## 2D SnS (monolayer, SnS prototype), at -2% biaxial strain, in a form with the polar displacement turned along the zigzag axis, on the polar form's lattice
r²SCAN+rVV10 results
remark: not checked against measurements
energy difference ΔE relative to the polar phase: 76.82 meV per 4-atom cell

## 1L-GeSe in the SnS-type phase, at -2% biaxial strain, in a form with the cell's two metals shifted opposite ways, on the polar form's lattice
DFT-r2SCAN results
remark: not checked against measurements; the gap closes away from the polar form, so it's sensitive to the k-mesh
energy difference ΔE relative to the polar phase: 236.36 meV per 4-atom cell

## an SnS-type monolayer of GeS, at +4% strain along the armchair axis with the other axis held, in a form with the polar displacement turned along the zigzag axis, on the polar form's lattice
r²SCAN+rVV10 results
remark: not checked against measurements
energy difference ΔE relative to the polar phase: 1057.91 meV per 4-atom cell

## 1L-SnSe in the SnS-type phase, at +4% strain along the armchair axis with the other axis held, in a form with no polar shift, on the polar form's lattice
HSE06 on r²SCAN+rVV10 geometries results
remark: not checked against measurements
energy difference ΔE relative to the polar phase: 166.62 meV per 4-atom cell